DFT (LDA) gives a (100) slab of lithium iron arsenide (~8 Å thick, outermost Li replaced by Cd) a density of states within about 0.2 eV of the Fermi level of 0.697 states/eV per atom, a spin polarisation near the Fermi level of -7.54 % and a largest spin moment on one atom of 2.055 μB.